Computed values

Task: estimate the r2SCAN result for a dangling bond on an As atom back-bonded to one As, one Ga and one In, near the interface between Al2O3 and In0.5Ga0.5As(001) terminated by As (1.4 Å into the In0.5Ga0.5As from interface 2, the lower As-terminated (001) face of In0.5Ga0.5As against Al2O3, total charge 0, reaction: among the atoms of As-H + HF, a step that breaks As-H, As-H and Al-F and forms As-F and H-H) (remark: one path at one site in one model; a more direct path may be much lower; more than one step, with one saddle converged; not checked against measurements).
Answer: ΔETS relative to a lone neutral passivated DB and HF gas 0.47 eV